Relaxed structures from a DFT study of Ru substituting for Ni at the coincidence interface of NiAl(110) with two sheets of graphene

They can include metastable forms and reference structures, such as a clean host or a free molecule. Learned potentials proposed many of the starting structures, and made any amorphous part.

A slab (Al54C80Ni53Ru), relaxed in r2SCAN+rVV10 with the first 58 atoms held:
188
Lattice="8.5725 0 0 0 12.1234 0 0 0 30.2" pbc="T T F"
C 2.044 1.199 9.864
C 3.47 1.199 9.864
C 6.331 1.199 9.865
C 7.757 1.199 9.866
C 1.327 2.412 9.865
C 4.187 2.412 9.863
C 5.614 2.412 9.862
C 8.474 2.412 9.865
C 2.045 3.624 9.863
C 3.47 3.624 9.86
C 6.331 3.624 9.861
C 7.756 3.624 9.864
C 1.327 4.836 9.861
C 4.188 4.836 9.86
C 5.614 4.836 9.861
C 8.475 4.836 9.862
C 2.044 6.049 9.86
C 3.47 6.049 9.861
C 6.331 6.049 9.863
C 7.757 6.049 9.862
C 1.327 7.261 9.861
C 4.188 7.262 9.86
C 5.614 7.262 9.861
C 8.475 7.261 9.862
C 2.045 8.473 9.863
C 3.47 8.473 9.86
C 6.331 8.473 9.861
C 7.756 8.473 9.864
C 1.327 9.686 9.865
C 4.187 9.686 9.863
C 5.614 9.685 9.862
C 8.474 9.686 9.865
C 2.044 10.899 9.864
C 3.47 10.899 9.864
C 6.331 10.898 9.865
C 7.757 10.898 9.866
C 1.327 12.11 9.864
C 4.188 12.11 9.863
C 5.613 12.11 9.865
C 8.475 12.11 9.866
Al 0.838 2.009 13.417
Al 3.696 2.007 13.418
Al 6.553 2.006 13.42
Al 0.839 6.049 13.422
Al 3.695 6.049 13.416
Al 6.554 6.049 13.416
Al 0.838 10.088 13.417
Al 3.696 10.09 13.418
Al 6.553 10.091 13.42
Ni 2.267 4.027 13.597
Ni 5.124 4.03 13.598
Ni 7.98 4.028 13.596
Ni 2.267 8.07 13.597
Ni 5.124 8.068 13.598
Ni 7.98 8.07 13.596
Ni 2.263 12.11 13.598
Ni 5.123 12.11 13.597
Ni 7.985 12.11 13.596
C 0.68 1.145 6.493
C 3.542 1.145 6.492
C 4.967 1.145 6.492
C 7.828 1.145 6.493
C 1.399 2.358 6.492
C 2.824 2.358 6.492
C 5.685 2.358 6.492
C 7.11 2.358 6.492
C 0.68 3.57 6.491
C 3.542 3.57 6.491
C 4.967 3.57 6.491
C 7.828 3.57 6.491
C 1.399 4.782 6.491
C 2.824 4.782 6.49
C 5.685 4.782 6.491
C 7.11 4.782 6.491
C 0.681 5.995 6.49
C 3.542 5.995 6.49
C 4.967 5.995 6.49
C 7.828 5.995 6.491
C 1.399 7.207 6.491
C 2.824 7.207 6.49
C 5.685 7.207 6.491
C 7.11 7.207 6.491
C 0.68 8.419 6.491
C 3.542 8.419 6.491
C 4.967 8.419 6.491
C 7.828 8.419 6.491
C 1.399 9.632 6.492
C 2.824 9.632 6.492
C 5.685 9.632 6.492
C 7.11 9.632 6.492
C 0.681 10.844 6.492
C 3.542 10.844 6.492
C 4.967 10.844 6.492
C 7.828 10.844 6.493
C 1.399 12.056 6.493
C 2.824 12.056 6.493
C 5.685 12.056 6.493
C 7.11 12.056 6.493
Ni 2.266 2.006 15.531
Ni 5.123 2.008 15.533
Ni 7.983 2.008 15.532
Al 0.838 4.028 15.51
Al 3.694 4.028 15.511
Al 6.553 4.028 15.511
Ni 5.123 6.049 15.532
Ni 7.981 6.048 15.533
Ni 2.267 6.051 15.531
Al 0.836 8.07 15.511
Al 3.695 8.07 15.512
Al 6.553 8.069 15.514
Ni 2.266 10.09 15.536
Ni 5.125 10.09 15.535
Ni 7.98 10.09 15.535
Al 0.837 12.11 15.512
Al 3.695 12.11 15.511
Al 6.553 12.11 15.512
Al 0.84 2.007 17.544
Al 3.693 2.007 17.544
Al 6.552 2.007 17.542
Ni 2.266 4.028 17.521
Ni 5.121 4.028 17.523
Ni 7.984 4.028 17.523
Al 0.839 6.049 17.544
Al 3.693 6.049 17.544
Al 6.553 6.049 17.542
Ni 2.266 8.07 17.524
Ni 5.123 8.069 17.527
Ni 7.983 8.069 17.528
Al 0.834 10.09 17.545
Al 3.698 10.09 17.545
Ni 2.266 12.11 17.525
Ni 5.123 12.11 17.527
Ni 7.982 12.11 17.528
Al 6.553 10.09 17.553
Al 6.553 4.028 19.548
Ni 2.266 1.997 19.579
Ni 5.123 2.009 19.568
Ni 7.981 2.009 19.568
Al 0.841 4.028 19.551
Al 3.692 4.028 19.551
Ni 5.124 6.047 19.568
Ni 7.982 6.047 19.568
Ni 2.266 6.059 19.579
Al 0.839 8.071 19.56
Al 3.694 8.071 19.56
Al 6.553 8.07 19.553
Ni 2.266 10.09 19.562
Ni 5.116 10.09 19.589
Ni 7.989 10.089 19.589
Al 0.839 12.109 19.56
Al 3.694 12.109 19.56
Al 6.552 12.11 19.553
Ni 2.267 0.007 21.579
Al 0.835 2.013 21.584
Al 3.697 2.013 21.585
Al 6.553 2.013 21.575
Ni 2.266 4.028 21.558
Ni 5.124 4.028 21.562
Ni 7.981 4.028 21.562
Al 0.836 6.043 21.585
Al 3.697 6.043 21.584
Al 6.552 6.043 21.575
Ni 2.265 8.05 21.579
Ni 5.129 8.062 21.569
Ni 7.976 8.062 21.569
Al 0.843 10.091 21.598
Al 3.689 10.089 21.598
Al 6.553 10.09 21.584
Ni 5.129 12.117 21.569
Ni 7.976 12.117 21.569
Ni 2.265 2.027 23.498
Ni 5.132 2.015 23.489
Ni 7.974 2.016 23.489
Ni 2.268 6.029 23.498
Ni 5.131 6.04 23.489
Ni 7.973 6.041 23.489
Ni 5.162 10.09 23.515
Ni 7.943 10.09 23.515
Ru 2.266 10.09 23.595
Al 0.814 0.018 23.72
Al 3.718 0.018 23.72
Al 6.553 0.002 23.697
Al 0.833 4.029 23.689
Al 3.7 4.027 23.689
Al 6.553 4.028 23.69
Al 0.815 8.038 23.72
Al 3.718 8.038 23.72
Al 6.552 8.055 23.697
